Calculated properties

monoclinic hafnia (P2<sub>1</sub>/c, #14), Tc substitutional on Hf, M<sub>tot</sub> = 3 μ_B at q = 0, M<sub>tot</sub> = 2 μ_B at q = -1 by HSE06 hybrid DFT (remark: such values missed their lab check) -> reorganisation energy λ for q = 0, starting at the q = -1 equilibrium geometry 0.86 eV, Huang–Rhys factor S for relaxation in charge state 0 from the geometry of charge state -1 15, ħΩ (charge 0, 0/-1 configuration coordinate) 49 meV, reorganisation energy λ for q = -1, starting at the q = 0 equilibrium geometry 0.85 eV, Huang–Rhys factor S for relaxation in charge state -1 from the geometry of charge state 0 15, ħΩ (charge -1, 0/-1 configuration coordinate) 47 meV
β-silicon nitride, C at an interstitial site, μ<sub>tot</sub>(q = +3) = 1 μB, μ<sub>tot</sub>(q = +2) = 0 μB, q = +2 in a metastable atomic configuration by HSE06 hybrid DFT (remark: such values missed their lab check) -> reorganisation energy λ for q = +3, starting at the q = +2 equilibrium geometry 1.57 eV, Huang–Rhys factor S for relaxation in charge state +3 from the geometry of charge state +2 22, ħΩ (charge +3, +3/+2 configuration coordinate) 66 meV, reorganisation energy λ for q = +2, starting at the q = +3 equilibrium geometry 1.59 eV, Huang–Rhys factor S for relaxation in charge state +2 from the geometry of charge state +3 19, ħΩ (charge +2, +3/+2 configuration coordinate) 78 meV